DFT results

| crystal | symmetry | system | method | remark | result |
|---|---|---|---|---|---|
| GaAl4As5 | I-4m2 | (100) surface, 6.0 Å film | HSE06 hybrid DFT | - | average distance from each atom to its closest neighbor 2.441 Å; slab thickness d between the centres of the outermost atoms 4.487 Å; closest atom–atom distance 2.422 Å |
| Ag1 Hf1 Nb1 | P4/nmm, #129 | - | r2SCAN meta-GGA | - | average DOS within approximately ±0.2 eV of the Fermi level 0.756 states/eV per atom |
| Al2 La1 Sc1 | Fm3̄m, #225 | neutral point defect V_Sc, 32 atoms per supercell | GGA-PBEsol | - | average DOS within approximately ±0.4 eV of the Fermi level 0.554 states/eV per atom |
| Ga1 La1 Pt2 | Pnma, #62 | point defect Pd_Pt (5-fold site), 1-in-16 replacement | r2SCAN meta-GGA | - | lattice parameter along the a axis 7.293 Å; b-axis lattice constant 4.263 Å; unit-cell edge length c 10.70 Å; average distance from the dopant site to its 5 nearest neighbors 2.641 Å; volumetric strain based on volume per atom -0.064 % |
| Mn1 Ni8 Pt3 | P2/m, #10 | neutral point defect V_Ni (site 5 of 5), 24-atom host supercell, chemical potentials taken from the elemental phases | GGA-PBEsol | - | formation energy 1.65 eV |
| Nb5 Ta6 | C2/m, #12 | neutral point defect Nb_Ta (site 1 of 3), 33 atoms per supercell | HSE06 hybrid DFT | - | average DOS within approximately ±0.4 eV of the Fermi level 1.125 states/eV per atom |
| Br1 Cs2 I3 Sn1 | Immm, #71 | (100) surface plane, 8.6 Å thick | r2SCAN+D3(BJ) | - | ionization potential 4.59 eV |
| LaFeGe2 | P21/m | - | r2SCAN meta-GGA | - | volume 19.3 Å^3/atom |
| IrCo2Pt | R-3m | (11-20) surface, 4.0 Å film | GGA-PBEsol | - | total magnetic moment per atom 1.07 μB/atom |
| Cs2 Ge3 Te5 | C2/m, #12 | (010) surface plane, 4.3 Å thick | AM05 | - | ionization potential 4.05 eV |
| Mg1 Sn1 Sr1 | Pnma, #62 | (001) surface plane, 8.7 Å thick | HSE06 hybrid DFT | - | theoretical bandgap energy 0.50 eV |
| Be1 Se2 Zn1 | Pmc2₁, #26 | - | HSE06 hybrid DFT | - | theoretical bandgap energy 3.57 eV |
| Al2 Co2 Ti1 | I4/mmm, #139 | point defect Hf_Ti, 1-in-5 replacement | TM | - | average DOS within approximately ±0.4 eV of the Fermi level 0.904 states/eV per atom; spin polarization around the Fermi energy -32.99 %; total spin magnetic moment of the cell 14.07 μB; largest on-site spin moment 1.428 μB |
| FeRhS4 | P21/c | neutral S-on-Rh antisite, 24-atom cell | PBEsol+DMFT | - | long-time d-shell moment in the paramagnet (maximum over sites) 0.344 μB; maximum equal-time d-shell moment 1.606 μB |
| F6 Mo1 Sr1 | Fm3̄m, #225 | - | r2SCAN meta-GGA | - | ΔE_f -3.26 eV/atom |
| Sr2Au4AlSn3 | P-4m2 | neutral Sr vacancy, 30-atom cell, from the pure elements | HSE06 hybrid DFT | doubtful: it includes the strain energy of another functional's geometry | formation energy 3.42 eV |
| HfSn2Se6 | P-31m | sheet, 2 layers | rev-vdW-DF2 | - | ionization potential 6.20 eV |
| Cr1 O4 Ru1 | Cmmm, #65 | - | optB86b-vdW | - | total magnetic moment per atom 0.34 μB/atom |
| BaAg2 | P6/mmm | (11-20) surface, 12.0 Å film | optB88-vdW | doubtful: it includes the strain energy of another functional's geometry | surface energy σ 0.73 J/m^2 |
| As2 C2 Hf1 Ti3 | P3m1, #156 | (112̄0) surface plane, 8.0 Å thick | GGA-PBEsol | - | surface energy σ 2.21 J/m^2 |
| Br3 Fr1 Rb2 | P3̄m1, #164 | - | r2SCAN+SOC | - | hole effective mass (harmonic mean over directions) 1.577 m_0 |
| In1 Ti1 V1 | I4mm, #107 | - | r2SCAN meta-GGA | - | density ρ 6.732 g/cm3; average distance from each atom to its closest neighbor 2.753 Å; avg. distance from V to its 4 NNs 2.686 Å; avg. distance from Ti to its 4 NNs 2.686 Å |
| Sc6 Sn1 Zn5 | Cmmm, #65 | (010) surface plane, 14.2 Å thick | PET-MAD-S 1.6 (machine-learned potential) | - | surface energy σ 1.55 J/m^2 |
| Ag1 Au1 In4 | P4/mmm, #123 | - | HSE06 hybrid DFT | - | average DOS within approximately ±0.4 eV of the Fermi level 0.299 states/eV per atom |